Calculations on Ni₂SbTe₃ (space group C2/m, No. 12) with r²SCAN yield a Te 5s electron count per atom (filled states) of 1.9, an occupied Te 5s band centre relative to EF of -11.87 eV, a Te 5p electron count per atom (filled states) of 4.2 and an occupied Te 5p band centre relative to EF of -3.68 eV.
Calculations on Sc2Pt3Cu4 (space group C2/m) with r²SCAN yield a Sc 3d electron count per atom (filled states) of 1.9, an occupied Sc 3d band centre relative to EF of -2.94 eV, a Pt 5d electron count per atom (filled states) of 9.1, an occupied Pt 5d band centre relative to EF of -3.49 eV, a Cu 3d electron count per atom (filled states) of 9.7 and an occupied Cu 3d band centre relative to EF of -2.83 eV.
With r²SCAN, we obtain for Sc₃IrZn (space group Cmcm, No. 63) a Sc 3d electron count per atom (filled states) of 1.9, an occupied Sc 3d band centre relative to EF of -1.97 eV, an Ir 5d electron count per atom (filled states) of 8.1, an occupied Ir 5d band centre relative to EF of -3.10 eV, a Zn 3d electron count per atom (filled states) of 9.9 and an occupied Zn 3d band centre relative to EF of -7.61 eV.
With r²SCAN, we obtain for Fr5AmO6 (space group C2/m) an Am 6d electron count per atom (filled states) of 1.7, a VBM-referenced center of mass of the occupied Am 6d partial DOS of -3.39 eV, an Am 5f electron count per atom (filled states) of 5.7, a VBM-referenced center of mass of the occupied Am 5f partial DOS of -2.25 eV, an O 2p electron count per atom (filled states) of 4.8 and a VBM-referenced center of mass of the occupied O 2p partial DOS of -2.20 eV.
With r²SCAN, we obtain for Pt₂Zn₁₃ (space group P1̄, No. 2) a Pt 5d electron count per atom (filled states) of 9.4, an occupied Pt 5d band centre relative to EF of -3.88 eV, a Zn 3d electron count per atom (filled states) of 10 and an occupied Zn 3d band centre relative to EF of -7.92 eV.
Calculations on Sr₃In₉Ge₂ (space group Immm, No. 71) with r²SCAN yield a Ge 4p electron count per atom (filled states) of 2.7 and an occupied Ge 4p band centre relative to EF of -2.95 eV.
Calculations on Gd2GaGe (space group Amm2) with r²SCAN yield a Gd 5d electron count per atom (filled states) of 2.1, an occupied Gd 5d band centre relative to EF of -1.97 eV, a Gd 4f electron count per atom (filled states) of 7.0, an occupied Gd 4f band centre relative to EF of -5.42 eV, a Ga 4s electron count per atom (filled states) of 1.1 and an occupied Ga 4s band centre relative to EF of -6.33 eV.
With r²SCAN, we obtain for YHSe (space group P-6m2) an Y 4d electron count per atom (filled states) of 2.0, a H 1s electron count per atom (filled states) of 1.2, a VBM-referenced center of mass of the occupied H 1s partial DOS of -3.27 eV, a Se 4p electron count per atom (filled states) of 4.6 and a VBM-referenced center of mass of the occupied Se 4p partial DOS of -2.50 eV.
Calculations on ScRh₆Sb₄ (space group P6̄m2, No. 187) with r²SCAN yield a Sb 5p electron count per atom (filled states) of 3.3 and an occupied Sb 5p band centre relative to EF of -4.58 eV.
Calculations on Cs₂NaNpF₆ (space group Fm3̄m, No. 225) with r²SCAN+U yield a Cs 5p electron count per atom (filled states) of 5.9, a VBM-referenced center of mass of the occupied Cs 5p partial DOS of -9.51 eV, a Np 6d electron count per atom (filled states) of 1.0, a VBM-referenced center of mass of the occupied Np 6d partial DOS of -6.41 eV, a Np 5f electron count per atom (filled states) of 4.2 and a VBM-referenced center of mass of the occupied Np 5f partial DOS of -0.28 eV.
With r²SCAN+rVV10, we obtain for C16H8F4I2N2S (space group C2/c) a S 3p electron count per atom (filled states) of 3.9, a VBM-referenced center of mass of the occupied S 3p partial DOS of -3.28 eV, an I 5p electron count per atom (filled states) of 4.8, a VBM-referenced center of mass of the occupied I 5p partial DOS of -1.67 eV, a F 2p electron count per atom (filled states) of 5.2 and a VBM-referenced center of mass of the occupied F 2p partial DOS of -6.46 eV.
With r²SCAN, we obtain for Ni₁₄AlSb (space group P4/mmm, No. 123) a Ni 3d electron count per atom (filled states) of 8.8, an occupied Ni 3d band centre relative to EF of -2.24 eV, an Al 3p electron count per atom (filled states) of 2.5, an occupied Al 3p band centre relative to EF of -4.32 eV, a Sb 5s electron count per atom (filled states) of 1.6 and an occupied Sb 5s band centre relative to EF of -11.23 eV.
Calculations on Hf₂ZrNi₂Pd₂P₄ (space group Pm, No. 6) with r²SCAN yield a Pd 4d electron count per atom (filled states) of 9.2, an occupied Pd 4d band centre relative to EF of -4.02 eV, a P 3p electron count per atom (filled states) of 3.8 and an occupied P 3p band centre relative to EF of -4.66 eV.
With r²SCAN, we obtain for Hf₃Pd₂Pt (space group P2₁/m, No. 11) a Hf 5d electron count per atom (filled states) of 2.9, an occupied Hf 5d band centre relative to EF of -2.72 eV, a Pd 4d electron count per atom (filled states) of 9.1, an occupied Pd 4d band centre relative to EF of -4.14 eV, a Pt 5d electron count per atom (filled states) of 8.8 and an occupied Pt 5d band centre relative to EF of -4.37 eV.
Calculations on K₂Sc₂HfTe₆ (space group C2/m, No. 12) with r²SCAN+rVV10 yield a K 3p electron count per atom (filled states) of 6.0, a VBM-referenced center of mass of the occupied K 3p partial DOS of -14.47 eV, a Sc 3d electron count per atom (filled states) of 1.7, a Hf 5d electron count per atom (filled states) of 2.7, a Te 5s electron count per atom (filled states) of 1.8 and a VBM-referenced center of mass of the occupied Te 5s partial DOS of -10.80 eV.
Calculations on Na₄CdSi₂Se₆ (space group C2, No. 5) with r²SCAN yield a Cd 4d electron count per atom (filled states) of 10, a VBM-referenced center of mass of the occupied Cd 4d partial DOS of -7.77 eV, a Si 3p electron count per atom (filled states) of 2.4, a Se 4p electron count per atom (filled states) of 4.9 and a VBM-referenced center of mass of the occupied Se 4p partial DOS of -1.74 eV.
Calculations on Sr₂NiZn₃ (space group Pmm2, No. 25) with r²SCAN yield a Ni 3d electron count per atom (filled states) of 9.2, an occupied Ni 3d band centre relative to EF of -1.40 eV, a Zn 3d electron count per atom (filled states) of 10 and an occupied Zn 3d band centre relative to EF of -7.43 eV.
With r²SCAN, we obtain for Sc₄GaSnN (space group Cmcm, No. 63) a Sc 3d electron count per atom (filled states) of 1.7, an occupied Sc 3d band centre relative to EF of -2.32 eV, a Ga 4s electron count per atom (filled states) of 1.3, an occupied Ga 4s band centre relative to EF of -6.29 eV, a Ga 4p electron count per atom (filled states) of 2.8 and an occupied Ga 4p band centre relative to EF of -1.56 eV.
With r²SCAN+rVV10, we obtain for YInBi (space group I4/mmm, No. 139) an Y 4d electron count per atom (filled states) of 2.1, an occupied Y 4d band centre relative to EF of -2.33 eV, an In 5s electron count per atom (filled states) of 1.3, an occupied In 5s band centre relative to EF of -5.21 eV, an In 5p electron count per atom (filled states) of 1.9 and a Bi 6s electron count per atom (filled states) of 1.6.
With r²SCAN, we obtain for Zr4IrAu (space group F-43m) a Zr 4d electron count per atom (filled states) of 3.0, an occupied Zr 4d band centre relative to EF of -2.07 eV, an Ir 5d electron count per atom (filled states) of 7.9, an occupied Ir 5d band centre relative to EF of -3.52 eV, an Au 5d electron count per atom (filled states) of 9.5 and an occupied Au 5d band centre relative to EF of -5.29 eV.
Calculations on CsGeI₂Br (space group Cm, No. 8) with r²SCAN+rVV10 yield a Cs 5p electron count per atom (filled states) of 6.0, a VBM-referenced center of mass of the occupied Cs 5p partial DOS of -8.79 eV, a Ge 4s electron count per atom (filled states) of 1.9, a VBM-referenced center of mass of the occupied Ge 4s partial DOS of -7.37 eV, a Ge 4p electron count per atom (filled states) of 1.9 and an I 5p electron count per atom (filled states) of 5.3.
With r²SCAN, we obtain for Y6Ni2Ge (space group Immm) a Ge 4p electron count per atom (filled states) of 3.2 and an occupied Ge 4p band centre relative to EF of -2.41 eV.
With r²SCAN, we obtain for YAgAu₂ (space group Fm3̄m, No. 225) an Y 4d electron count per atom (filled states) of 2.2, an occupied Y 4d band centre relative to EF of -3.08 eV, an Ag 4d electron count per atom (filled states) of 9.8, an occupied Ag 4d band centre relative to EF of -4.71 eV, an Au 5d electron count per atom (filled states) of 9.7 and an occupied Au 5d band centre relative to EF of -4.77 eV.
With r²SCAN, we obtain for SrZnAsO (space group P-3m1) an O 2p electron count per atom (filled states) of 5.4 and a VBM-referenced center of mass of the occupied O 2p partial DOS of -3.53 eV.
With r²SCAN+U, we obtain for Ba₃SrY₈Cu₄O₂₀ (space group Pm, No. 6) an O 2p electron count per atom (filled states) of 5.1 and a VBM-referenced center of mass of the occupied O 2p partial DOS of -2.06 eV.
With r²SCAN+rVV10, we obtain for C₁₆H₁₂N₂O₅Zn (space group P2₁, No. 4) a N 2p electron count per atom (filled states) of 3.6, a VBM-referenced center of mass of the occupied N 2p partial DOS of -4.50 eV, a H 1s electron count per atom (filled states) of 0.6, a VBM-referenced center of mass of the occupied H 1s partial DOS of -5.92 eV, a Zn 3d electron count per atom (filled states) of 10 and a VBM-referenced center of mass of the occupied Zn 3d partial DOS of -3.99 eV.
Calculations on Cs₂AgCl₃ (space group Pnma, No. 62) with r²SCAN+rVV10 yield a Cs 5p electron count per atom (filled states) of 6.0, a VBM-referenced center of mass of the occupied Cs 5p partial DOS of -6.72 eV, an Ag 4d electron count per atom (filled states) of 9.9, a VBM-referenced center of mass of the occupied Ag 4d partial DOS of -1.64 eV, a Cl 3p electron count per atom (filled states) of 5.7 and a VBM-referenced center of mass of the occupied Cl 3p partial DOS of -1.71 eV.
With r²SCAN, we obtain for Mg₄TaNb₃N₈ (space group R3̄m, No. 166) a Ta 5d electron count per atom (filled states) of 2.9, an occupied Ta 5d band centre relative to EF of -5.10 eV, a Nb 4d electron count per atom (filled states) of 3.2, an occupied Nb 4d band centre relative to EF of -4.58 eV, a N 2p electron count per atom (filled states) of 4.4 and an occupied N 2p band centre relative to EF of -4.76 eV.
With r²SCAN+rVV10, we obtain for Ba6AsPo2I3 (space group C2/m) a Po 6p electron count per atom (filled states) of 5.4, an occupied Po 6p band centre relative to EF of -3.39 eV, an I 5p electron count per atom (filled states) of 5.7 and an occupied I 5p band centre relative to EF of -5.54 eV.
With r²SCAN+U, we obtain for Cs₃Np₂OCl₁₀ (space group C2/m, No. 12) an O 2p electron count per atom (filled states) of 4.4, a VBM-referenced center of mass of the occupied O 2p partial DOS of -3.21 eV, a Cl 3p electron count per atom (filled states) of 5.4 and a VBM-referenced center of mass of the occupied Cl 3p partial DOS of -1.49 eV.
With r²SCAN, we obtain for Y₂Au₂GeSi (space group P6̄m2, No. 187) an Y 4d electron count per atom (filled states) of 2.0, an occupied Y 4d band centre relative to EF of -2.93 eV, an Au 5d electron count per atom (filled states) of 9.5, an occupied Au 5d band centre relative to EF of -5.67 eV, a Ge 4s electron count per atom (filled states) of 1.4 and an occupied Ge 4s band centre relative to EF of -9.23 eV.
Calculations on Ba₃In₃Al₂ (space group Cmcm, No. 63) with r²SCAN yield a Ba 5p electron count per atom (filled states) of 5.9, an occupied Ba 5p band centre relative to EF of -13.89 eV, an In 5s electron count per atom (filled states) of 1.3, an occupied In 5s band centre relative to EF of -5.23 eV, an In 5p electron count per atom (filled states) of 2.6 and an occupied In 5p band centre relative to EF of -1.65 eV.